HgCs2GeS4 in C2, monoclinic
functional: GGA-PBEsol
lowest ω_opt(Γ) (< 0 if imaginary): 33.94 cm⁻¹
orientationally averaged electronic relative permittivity ε_r,∞: 5.201
mean long-wavelength refractive index: 2.281

ordered Cs0.5Na2.5Bi in P3m1, trigonal
functional: PET-MAD-S 1.6 (machine-learned potential)
lowest ω_opt(Γ) (< 0 if imaginary): 28.11 cm⁻¹